[CHGNet 0.3.0 (machine-learned potential)] Ba2GaNbO6 (Fm-3m, cubic), biaxially strained by +1.5% in the (111) plane: volume per atom = 13.9 Å³ per atom
[HSE06] body-centered cubic tantalum, +1.2% axial strain in the [111] direction: calculated energy gap = 0.00 eV; vs expt.: unstrained Ta (Im-3m): band gap 0 eV (a metal, no gap)
[r2SCAN] Ti3TaN2 (Imm2, orthorhombic): density = 7.637 g/cm³, average nearest-neighbor distance = 2.052 Å, a-axis length = 4.112 Å, b-axis lattice constant = 4.256 Å, c-axis lattice parameter = 8.760 Å, mean bond length between the Ta site and its 3 nearest neighbours = 2.116 Å
[r²SCAN+D3(BJ)] Al4PAs2Sb (P-4m2, tetragonal): calculated energy gap = 1.32 eV